At the GGA-PBEsol level, ZnHg2SSe2 (space group Imm2, orthorhombic) shows a shear modulus (VRH average) of 18.64 GPa, an E_Hill of 50.53 GPa, a Poisson's ratio (Voigt–Reuss–Hill average) of 0.355, a longitudinal acoustic velocity (polycrystalline average) of 3.396 km/s, a polycrystalline transverse sound velocity of 1.609 km/s and a Debye temperature ΘD from the average sound velocity of 183.8 K.
At the GGA-PBEsol level, LuO2 (space group C2/m) shows a shear modulus (VRH average) of 75.32 GPa, an E_Hill of 197.0 GPa, a Poisson's ratio (Voigt–Reuss–Hill average) of 0.308, a longitudinal acoustic velocity (polycrystalline average) of 5.337 km/s and a polycrystalline transverse sound velocity of 2.811 km/s.
According to PET-OMAD-S (machine-learned potential), Ru2CaSrGe2 (space group P4mm, tetragonal) has a shear modulus (VRH average) of 36.31 GPa, an E_Hill of 88.80 GPa, an elastic constant C11 of 140.7 GPa, an elastic constant C12 of 38.37 GPa, an elastic constant C13 of 32.11 GPa and an elastic constant C33 of 52.14 GPa.
At the SevenNet-0 (machine-learned potential) level, V2WC2 (space group R-3m, rhombohedral) shows a shear modulus (VRH average) of 62.28 GPa, an E_Hill of 168.6 GPa, an elastic constant C11 of 279.9 GPa, an elastic constant C12 of 129.5 GPa, an elastic constant C13 of 150.9 GPa and an elastic constant C33 of 308.7 GPa.
At the PET-OMAD-S (machine-learned potential) level, hexagonal close-packed Pd shows a shear modulus (VRH average) of 34.23 GPa, an E_Hill of 97.03 GPa, an elastic constant C11 of 254.2 GPa, an elastic constant C12 of 202.8 GPa, an elastic constant C13 of 141.1 GPa and an elastic constant C33 of 285.2 GPa. When Pd (Fm-3m) is measured, the Young's modulus is 121 GPa (isotropic mean value). When Pd (fcc (A1), Fm-3m) is measured, the shear modulus is 43.44 GPa.
According to DFT-LDA, hexagonal GaInO3 has a shear modulus (VRH average) of 80.79 GPa, an E_Hill of 214.1 GPa, an elastic constant C11 of 303.4 GPa, an elastic constant C12 of 170.7 GPa and an elastic constant C13 of 146.1 GPa.
According to PET-MAD-S 1.6 (machine-learned potential), WMg3N3 (space group Cmcm, orthorhombic) has a shear modulus (VRH average) of 96.20 GPa, an E_Hill of 226.4 GPa, a Poisson's ratio (Voigt–Reuss–Hill average) of 0.177, a longitudinal acoustic velocity (polycrystalline average) of 6.351 km/s, a polycrystalline transverse sound velocity of 3.979 km/s and a Debye temperature ΘD from the average sound velocity of 575.3 K.
According to PET-MAD-S 1.6 (machine-learned potential), Sn4C3Ge (space group I-42m, tetragonal) has a shear modulus (VRH average) of 55.59 GPa, an E_Hill of 140.7 GPa, an elastic constant C11 of 150.3 GPa, an elastic constant C12 of 73.37 GPa, an elastic constant C13 of 76.47 GPa and an elastic constant C33 of 145.7 GPa.